First-principles data

At the vdW-DF3-opt2 level, Ta2MoS4Se2 [P3m1, no. 156] shows a density of states within about 0.2 eV of the Fermi level of 0.609 states/eV per atom. At the LDA level, CoRh [P-3m1, no. 164] shows a density of states within about 0.2 eV of the Fermi level of 1.333 states/eV per atom, a mean Fermi velocity of 3.055 10⁵ m/s, a spin polarisation near the Fermi level of 14.75 % and a largest spin moment on one atom of 1.631 μB. At the r2SCAN level, Nb7Ge [I4/mmm, no. 139] (under uniaxial strain of -1.5% in the [110] direction) shows a density of states within about 0.2 eV of the Fermi level of 1.109 states/eV per atom, an energy relative to the unstrained cell of 1.328 meV/atom and a uniaxial stress, positive in tension of -1.560 GPa. According to OFR2, HgGeBi2 [I-42d, no. 122] has a density of states within about 0.2 eV of the Fermi level of 0.176 states/eV per atom.